First-principles data

| Crystal | Symmetry | Theory | Result |
|---|---|---|---|
| Pb₃SI₃Br | P2₁/m | r2SCAN+rVV10 | formation energy -0.8 eV/atom |
| BPO₄ | C222₁ | PBE0 | net magnetic moment 0.0 μB/atom |